Computed values

## WSnS₄ [Pmma]
WC results
remark: doubtful: the cells may differ in a second way, such as a distortion that only some of them made, so their differences needn't come from the stated change
density of states within about 0.4 eV of the Fermi level: 0.337 states/eV per atom

## Ru₄Zr₂HfGe₂Si₂ [Immm]
r²SCAN results
density of states within about 0.4 eV of the Fermi level: 0.573 states/eV per atom

## SnNi₆Sr₂ [C2/m], under uniaxial strain of +1% in the [100] direction
GGA-PBEsol results
volume: 16.3 Å³/atom

## GaFeMn₆O₂ [Fm3̄m]
r²SCAN results
remark: doubtful
volume: 12.9 Å³/atom

## SnInCu₂ [Cmmm]
GGA-PBEsol results
density of states within about 0.2 eV of the Fermi level: 0.339 states/eV per atom
mean Fermi velocity: 10.44 10⁵ m/s

## CuY₃Se₆ [P1̄], under uniaxial strain of +3% in the [001] direction
HISS results
remark: doubtful
calculated smallest direct gap: 0.641 eV

## Fe3Ni [Cmmm]
DFT-LDA results
density of states within about 0.2 eV of the Fermi level: 1.151 states/eV per atom
mean Fermi velocity: 3.017 10⁵ m/s
spin polarisation near the Fermi level: 12.86 %
largest spin moment on one atom: 2.125 μB
magnetocrystalline anisotropy (positive for an easy axis): 0.022 meV/atom
magnetocrystalline anisotropy per volume (positive for an easy axis): 0.340 MJ/m³

## SnZnMgO₄ [Cm]
WC results
hole mass (harmonic mean over directions): 1.808 m_e

## BiScCa₂O₆ [Fm3̄m]
DD-RSH-CAM results
calculated band gap: 5.26 eV

## BiAlRbH [R3m]
GGA-PBEsol results
bulk modulus: 24 GPa

## Fe6Pt5Ni [Immm], -1% biaxial strain in the (100) plane
GGA-PBEsol results
density of states within about 0.4 eV of the Fermi level: 0.789 states/eV per atom
spin polarisation near the Fermi level: -26.46 %
largest spin moment on one atom: 2.843 μB
energy relative to the unstrained cell: 2.402 meV/atom
mean in-plane stress, positive in tension: -3.084 GPa

## C₁₂H₈N₂O₄ [P1̄]
MS0 results
mean electron mass: 0.99 m_e

## C₂₀H₂₀F₆O₄PS₁₂ [P1̄], under uniaxial strain of +1.5% in the [010] direction
r²SCAN+D3(BJ) results
density of states within about 0.4 eV of the Fermi level: 0.068 states/eV per atom

## Ti2Ag3 [I4/mmm], at 10 GPa
PET-OMat-S (machine-learned potential) results
volume: 16.2 Å³/atom

## InZrSc₂ [P4/mmm]
r²SCAN results
lattice constant a: 3.343 Å
lattice constant c: 8.284 Å
density: 5.308 g/cm³
mean distance to the nearest neighbour: 3.121 Å

## RuNb₇ [Im3̄m], under uniaxial strain of +1.5% in the [001] direction
HSE results
density of states within about 0.2 eV of the Fermi level: 0.928 states/eV per atom
energy relative to the unstrained cell: 1.934 meV/atom
uniaxial stress, positive in tension: 2.866 GPa

## AlRe₄W [F4̄3m]
r²SCAN results
density of states within about 0.2 eV of the Fermi level: 0.830 states/eV per atom
shear modulus (Hill average): 61.51 GPa
Young's modulus (Hill average): 172.6 GPa
elastic constant C11: 369.6 GPa
elastic constant C12: 258.8 GPa
elastic constant C44: 65.97 GPa

## Al₂PtIrMg₄ [P6̄m2], -1% (0001) biaxial strain
HSEsol results
density of states within about 0.2 eV of the Fermi level: 0.309 states/eV per atom

## SnMg₂Te₄ [I4̄2m]
HSE results
elastic constant C33: 31.61 GPa
elastic constant C44: 16.84 GPa
Poisson's ratio (Hill average): 0.282
longitudinal speed of sound in a polycrystal: 2.786 km/s
transverse speed of sound in a polycrystal: 1.535 km/s
elastic Debye temperature: 153.5 K

## GaInO₃ [C2/c]
SevenNet-l3i5 (machine-learned potential) results
energy of formation: -1.72 eV/atom

## MgPb₃S₄ [P4/mmm], +2% (001) biaxial strain
optB86b-vdW results
hole mass (harmonic mean over directions): 0.143 m_e

## Mn2Ag2AsS6 [C2/m], spins alternating (100) planes
GGA-PBEsol results
density: 4.636 g/cm³
mean distance to the nearest neighbour: 2.302 Å

## GeHf₂C₂Sn [I4̄m2]
r²SCAN results
remark: doubtful: it includes the strain energy of another functional's geometry
energy of formation: 0.27 eV/atom

## CoIrRu₄Si₂ [P4̄m2]
r²SCAN results
net moment: 0.60 μB/atom

## NiCu6 [Fmmm]
EV93 results
density of states within about 0.2 eV of the Fermi level: 0.426 states/eV per atom

## Al₂In₃As₂Sb₃ [R3m], -1% (0001) biaxial strain
r²SCAN results
energy relative to the unstrained cell: 2.140 meV/atom
mean in-plane stress, positive in tension: -1.121 GPa

## AlAgMgSe₃ [Cc]
r²SCAN results
volume: 25.1 Å³/atom

## ordered Ga₀.₄Sc₀.₆N [C2/m], (010) in-plane biaxial strain of +3%, no out-of-plane cell relaxation
r²SCAN results
mean distance to the nearest neighbour: 2.178 Å
shortest distance from Sc to its first shell of neighbours: 2.221 Å
longest distance from Sc to its first shell of neighbours: 2.335 Å

## SnNiAuAg [P3m1], P = 2.5 GPa
AM05 results
volume: 16.6 Å³/atom

## In8Ge3 [C2/m]
optB88-vdW results
remark: doubtful: the k-mesh, or the interpolation on it, may be too coarse
density of states within about 0.4 eV of the Fermi level: 0.434 states/eV per atom

## RuLaBa₂O₆ [P1̄]
M05-2X results
calculated band gap: 5.83 eV

## TiS2 [P42/mnm]
r²SCAN results
calculated band gap: 0.00 eV
measured: TiS2 (1T, P-3m1): band gap 0.17 eV